Calculated properties

In$_2$Sb$_4$Se$_6$Te$_3$, two-dimensional (2D) nanosheet / DFT (PBE) / calculated band gap: 0.3 eV
TaWMo (Fmm2), (100) surface, 4.7 Å film / DFT (PBE) / work function: 3.3 eV
hexagonal ordered Ge$_{1.5}$Si$_{1.5}$N$_4$ (P$\bar{6}$), oxygen substituting for nitrogen (next to 3 Si), on 1 of 16 sublattice sites / DFT (PBE) (remark: doubtful) / substitution energy: 0.3 eV
MnZn (Pm-3m), (110) surface, 6.2 Å film / DFT (PBEsol) / work function: 4.8 eV
CoCl2, sheet / DFT (PBE) / calculated widest gap near the Fermi level: 0.387 eV / calculated gap between filled and empty levels: 0.387 eV
monoclinic KAgSb$_2$S$_4$ (100) (C2), 13.6 Å thick film / PBE+D3 / ionization potential: 4.9 eV
Y3Sc2InN6, (010) film, about 7 Å thick ({110} on the underlying tetragonal axes), with La for the outermost Y / DFT (PBEsol) / electron affinity: 1.7 eV
ZrB2, (11-20) film, about 8 Å thick, with Hf for the outermost Zr / DFT (PBEsol) / work function: 4.3 eV
Al2AsBi (P3m1), (11-20) surface, 6.4 Å film / DFT (PBEsol) / ionization potential: 4.7 eV
low quartz (SiO$_2$), (0001) surface, 16.4 Å thick film / DFT (PBE) / electron affinity: 4.5 eV [lab value: SiO2 (phase not stated): electron affinity = 0.9 eV]
MoSeS (Pm), sheet, 2 layers / DFT (PBEsol) / calculated smallest direct gap: 1.443 eV
trigonal BiSbI$_6$ (P312), two-dimensional (2D) nanosheet, 1 layer thick / r2SCAN+D3(BJ) / ionization potential: 6.4 eV
zinc-blende InP (110) (F$\bar{4}$3m), 10.4 Å thick film / DFT (PBE) / electron affinity: 4.1 eV [lab value: electron affinity = 4.38 eV (single crystal, (110) face, photoelectric threshold minus gap)]
monoclinic PtNiGe$_2$ (P2$_1$/m) / r2SCAN+rVV10 / calculated band gap: 0.0 eV
beta-MoNi$_4$ (001), 3.5 Å thick film / DFT (PBEsol) / surface energy: 2.9 J/m²
CuAu-type NiPt (110), 15.4 Å thick film / PET-OMat-S (machine-learned potential) / surface energy: 2.1 J/m²